Simulation summary

The (B_Si + V_Si) complex in silicon (charge 0, spin 1/2, about Cs symmetry, nucleus: Si with 4 Si at 2.36 Å, 5.9 Å from the atom with the most spin, mean of 2 alike) was studied in HSE (remark: the isotropic part lacks core polarization), where its ²⁹Si isotropic hyperfine coupling constant equals -11.9 MHz and its anisotropic HF interaction constant b for ²⁹Si (defined by A∥ = a + 2b) equals -2.03 MHz.
The point defect Zr_Si in beta-silicon nitride (charge -1, spin 1/2, about Cs symmetry, nucleus: Si with 4 N at 1.65 to 1.75 Å, 3.06 Å from the atom with the most spin, mean of 2 alike) was studied in PBEsol on HSE06 geometries (remark: the isotropic part lacks core polarization), where its ²⁹Si isotropic hyperfine coupling constant equals -56.0 MHz and its anisotropic HF interaction constant b for ²⁹Si (defined by A∥ = a + 2b) equals -2.59 MHz.
The point defect B_i in α-quartz silicon dioxide (P3_221) (charge +2, spin 1/2, about C1 symmetry, nucleus: Si with 4 O at 1.56 to 1.71 Å and 1 B at 2.33 Å, 2.33 Å from the atom with the most spin) was studied in r²SCAN on HSE06 geometries (remark: this charge is never the stable one; the isotropic part lacks core polarization), where its ²⁹Si isotropic hyperfine coupling constant equals -11.7 MHz and its anisotropic HF interaction constant b for ²⁹Si (defined by A∥ = a + 2b) equals -0.52 MHz.
The (V_Si + O_i) complex in 4H-silicon carbide (4H polytype, charge +1, spin 1/2, on the hexagonal site of Si, about Cs symmetry, nucleus: Si with 4 C at 1.88 to 1.89 Å, 4.59 Å from the atom with the most spin) was studied in r²SCAN on HSE06 geometries (remark: a lower, rearranged state exists; the isotropic part lacks core polarization), where its ²⁹Si isotropic hyperfine coupling constant equals -6.88 MHz and its anisotropic HF interaction constant b for ²⁹Si (defined by A∥ = a + 2b) equals -1.37 MHz.